Simulation summary

hydroxylated hexagonal La2O3(0001), with 10.0 OH per nm², etch step HCl(g) → Cl (on 2 La) + H (on 1 OH) (HCl splitting its H-Cl bond, starting over La and O), A_cell = 1.20 nm² by HSE06-D3(BJ)//r²SCAN+rVV10 (remark: not checked against measurements; other bonds change too; the surface has many forms, and lower ones may exist; the surface is metastable, as it has a lower form) -> reaction energy of the same dissociation, from separated reactants to the lowest product found (bonding may differ from the equation) -2.32 eV
uncovered monoclinic HfO₂ (001), etch step ClF3(g) → ClF (near the surface, with no covalent bond to it) + F (on 1 Hf and 1 O) + F (on 2 Hf) (ClF3 breaking its Cl-F bond), 1.06 nm² slab cell by r²SCAN+rVV10 (remark: not checked against measurements; the surface is metastable, as it has a lower form) -> ΔE_rxn for the same dissociation from isolated reactants to the lowest-energy product located (not necessarily the bonding shown in the equation) -2.86 eV
clean In₀.₅Ga₀.₅As(110) surface, etch step *AsH + HF(g) → F (on 1 Ga) + *AsH-H (HF splitting its H-F bond; once the site has reacted with 1 HF), A_cell = 1.46 nm² by rev-vdW-DF2//r²SCAN+rVV10 (remark: not checked against measurements; other bonds change too; the alloy is an ordered stand-in) -> reaction energy of the same dissociation, from separated reactants to the lowest product found (bonding may differ from the equation) -0.62 eV
clean Ir(111), etch step HBr(g) → Br (on 3 Ir) + H (on 1 Ir) (HBr breaking its H-Br bond), 1.02 nm² slab cell by r²SCAN+rVV10 (remark: not checked against measurements) -> ΔE_rxn for the same dissociation from isolated reactants to the lowest-energy product located (not necessarily the bonding shown in the equation) -1.98 eV
clean NiO(100), etch step SOCl2(g) → Cl (on 1 Ni) + SOCl (on 2 Ni and 1 O), with the surface's Ni-O parted (SOCl2 breaking its S-Cl bond), 1.38 nm² slab cell by RPBE//r²SCAN+rVV10 (remark: not checked against measurements; no Hubbard U; other bonds change too) -> ΔE_rxn for the same dissociation from isolated reactants to the lowest-energy product located (not necessarily the bonding shown in the equation) -0.47 eV